{"formula": "InGaZnO4 (amorphous)", "case": "Ga atom (bonded to 4 O; 3.02 Å from the defect) at an O vacancy (charge +2; the missing O was bonded to 1 In, 1 Ga and 2 Zn; nearest metals Zn at 2.2 Å, Zn at 2.4 Å, In at 2.4 Å, Ga at 3.0 Å and In at 3.6 Å)", "xc": "r2SCAN", "remark": "not checked against measurements; a learned potential made the glass; includes a lasting rearrangement of the glass; without the cell's charged background, about 0.2 eV higher per unit of positive charge; with the core hole its sign may differ", "initial-state Ga 1s binding-energy shift (relative to its element's mean in the defect-free film) [eV]": 0.47, "initial-state Ga 1s binding-energy shift (relative to the same atom without the defect) [eV]": 0.27}